Computed values

calcium magnesium orthosilicate (space group Pnma, No. 62) by r²SCAN → ΔE(VB1–VB2) 0.00 eV